Simulation summary

compound; space group; functional; result
Y5LaP6; C2/m; DFT (r2SCAN); P–neighbour distance averaged over the 6 closest atoms 2.875 Å
La8SbPTe6; C2/m; DFT-PBEsol; "P–neighbour distance averaged over the 6 closest atoms 2.984 Å; Sb–neighbour distance averaged over the 6 closest atoms 3.154 Å"
Y4Hf2As5P; Cm; DFT (r2SCAN); "P–neighbour distance averaged over the 6 closest atoms 2.755 Å; As–neighbour distance averaged over the 6 closest atoms 2.832 Å"